r2SCAN-D4//ωB97X-D3(BJ) run on gas-phase dissociative ionization e⁻ + HfCp(NMe2) → HfCp + NMe2⁺ (rearranged) + 2 e⁻ (remark: not checked against measurements) finished: thermochemical threshold energy at 0 K = 9.75 eV
PBE0-D3(BJ)//ωB97X-D3(BJ) run on gas-phase dissociative ionization e⁻ + AlMe2(NC4H8) → AlMe(NC4H8) + CH3⁺ + 2 e⁻, ligand: pyrrolidino (remark: not checked against measurements) finished: thermochemical threshold energy at 0 K = 13.41 eV
ωB97M-V//ωB97X-D3(BJ) run on gas-phase dissociative electron attachment e⁻ + Pd(OH)(hfac) → Pd(hfac)⁻ + OH, hfac: hexafluoroacetylacetonato (remark: not checked against measurements) finished: thermochemical threshold energy at 0 K = 0.44 eV
ωB97M-V//ωB97X-D3(BJ) run on gas-phase ion-pair formation e⁻ + Ti(NH2)(NMe2)2 → Ti(NH2)(NMe2)⁻ + NMe2⁺ (rearranged) + e⁻ (remark: not checked against measurements) finished: thermochemical threshold energy at 0 K = 8.89 eV
PBE0-D3(BJ)//ωB97X-D3(BJ) run on gas-phase dissociative ionization e⁻ + B(iPr)3 → B(iPr)2⁺ + iPr + 2 e⁻ (remark: not checked against measurements) finished: thermochemical threshold energy at 0 K = 9.60 eV
B2GP-PLYP-D3(BJ)//ωB97X-D3(BJ) run on gas-phase dissociative electron attachment e⁻ + ScCp2(SH) → ScCp(SH)⁻ + Cp (remark: not checked against measurements; a ground state's spin is unsure) finished: thermochemical threshold energy at 0 K = 3.88 eV
ωB97M-V//ωB97X-D3(BJ) run on gas-phase dissociative electron attachment e⁻ + WOF4(NHMe2) → WF4(NHMe2)⁻ (as loosely held pieces) + O (remark: not checked against measurements) finished: thermochemical threshold energy at 0 K = 5.76 eV
CCSD(T)//ωB97X-D3(BJ) run on electron-impact ion-pair formation from gas-phase GeCl4(NH3) giving GeCl3(NH3)⁺ and Cl⁻ (remark: not checked against measurements) finished: thermochemical threshold energy at 0 K = 6.27 eV
r2SCAN-D4//ωB97X-D3(BJ) run on the gas-phase dissociative ionization e⁻ + Hf(OMe)4(PMe3) → Hf(OMe)3(PMe3)⁺ + OCH3 + 2 e⁻ (remark: not checked against measurements) finished: thermochemical threshold energy at 0 K = 8.69 eV
PBE0-D3(BJ)//ωB97X-D3(BJ) run on the gas-phase dissociative electron attachment e⁻ + Te(NH2)(NHtBu) → Te(NHtBu)⁻ + NH2 (remark: not checked against measurements) finished: thermochemical threshold energy at 0 K = 0.67 eV
B2GP-PLYP-D3(BJ)//ωB97X-D3(BJ) run on gas-phase dissociative ionization e⁻ + Sb(OH)(OiPr)2 → Sb(OH)(OiPr) + OiPr⁺ (rearranged) + 2 e⁻ (remark: not checked against measurements) finished: thermochemical threshold energy at 0 K = 9.03 eV
PBE0-D3(BJ)//ωB97X-D3(BJ) run on gas-phase dissociative electron attachment e⁻ + Te(NH2)(OtBu) → Te(NH2)⁻ + OtBu (remark: not checked against measurements) finished: thermochemical threshold energy at 0 K = 0.75 eV
ωB97M-V//ωB97X-D3(BJ) run on gas-phase dissociative electron attachment e⁻ + Zr(OMe)4(SMe2) → Zr(OMe)4⁻ + Me2S (remark: not checked against measurements) finished: thermochemical threshold energy at 0 K = 0.92 eV
B2GP-PLYP-D3(BJ)//ωB97X-D3(BJ) run on gas-phase dissociative ionization e⁻ + NbCl5(NHMe2) → NbCl5 + HNMe2⁺ + 2 e⁻ (remark: not checked against measurements) finished: thermochemical threshold energy at 0 K = 9.46 eV
ωB97M-V//ωB97X-D3(BJ) run on gas-phase ion-pair formation e⁻ + NbCl4(OtBu) → NbCl3(OtBu)⁺ + Cl⁻ + e⁻ (remark: not checked against measurements) finished: thermochemical threshold energy at 0 K = 6.38 eV
CCSD(T)//ωB97X-D3(BJ) run on the gas-phase dissociative electron attachment e⁻ + Mo(MeCp)(CO) → Mo(CO)⁻ + MeCp (remark: not checked against measurements; some of this molecule's thresholds have a large triples correction; a ground state's spin is unsure) finished: thermochemical threshold energy at 0 K = 3.30 eV